First-principles data

- chalcopyrite-type zinc silicon diphosphide, biaxially strained by -1.6% in the (110) plane: HSE06 hybrid DFT (110) out-of-plane strain 0.970 %
- Ba1 Cd6 Zn1 (No. 123), biaxially strained by +2% in the (110) plane: r2SCAN meta-GGA (110) out-of-plane strain -2.267 %
- Ge1 In4 Sc5 (No. 123), biaxially strained by -3% in the (110) plane: r2SCAN meta-GGA (110) out-of-plane strain 2.320 %
- Ba1 La2 O2 (No. 139), biaxially strained by +1% in the (110) plane: r2SCAN meta-GGA (110) out-of-plane strain -0.336 %
- stannite Cu₂CdSnTe₄, biaxially strained by +2.4% in the (110) plane: r2SCAN meta-GGA (110) out-of-plane strain -1.767 %
- chalcopyrite copper aluminum sulfide, biaxially strained by -1% in the (110) plane: r2SCAN meta-GGA (110) out-of-plane strain 0.825 %
- ordered Co₃Al₀.₅Ga₀.₅ (No. 123), biaxially strained by +0.75% in the (110) plane: DFT (PBEsol) (110) out-of-plane strain -0.827 %
- Rh8Ge (I4/mmm), -3% biaxial strain in the (110) plane: r2SCAN meta-GGA (110) out-of-plane strain 4.030 %
- RbCl2 (I4/mmm), -1.5% biaxial strain in the (110) plane: HSE06 hybrid DFT (110) out-of-plane strain 0.154 %
- CrCo2Ge (P4/mmm), +0.8% biaxial strain in the (110) plane: DFT (PBEsol) (110) out-of-plane strain -0.967 %
- Mg1 Ni4 Si3 Y2 (No. 115), biaxially strained by +1.5% in the (110) plane: r2SCAN meta-GGA (110) out-of-plane strain -1.388 %
- RbGaHf2O6 (P4/mmm), +1.5% biaxial strain in the (110) plane: r2SCAN meta-GGA (110) out-of-plane strain -0.834 %
- chromium mononitride (CrN) (No. 139), biaxially strained by +2% in the (110) plane: r2SCAN meta-GGA (110) out-of-plane strain -0.586 %
- ordered Hf₀.₅Zr₀.₅PtPd₂ (No. 123), biaxially strained by +1.6% in the (110) plane: r2SCAN meta-GGA (110) out-of-plane strain -1.666 %
- Cu1 In1 Pd2 (No. 123), biaxially strained by -1% in the (110) plane: r2SCAN meta-GGA (110) out-of-plane strain 1.026 %
- Hf2Ti3CN4 (I4mm), -2% biaxial strain in the (110) plane: DFT (PBEsol) (110) out-of-plane strain 0.826 %